Computed values

Within r²SCAN with HSE06 band edges, Zn2TaN3 (space group Cmc21) is found to have a Fermi-level limit for hole doping measured upward from the top of the valence band of 1.23 eV and an n-type doping limit below the CBM of 0.26 eV. AgIn2SbTe2 (space group Cmc21) was studied in r²SCAN+rVV10 with HSE06 band edges, where its Fermi-level limit for hole doping measured upward from the top of the valence band equals 0.24 eV and its n-type doping limit below the CBM equals 0.06 eV.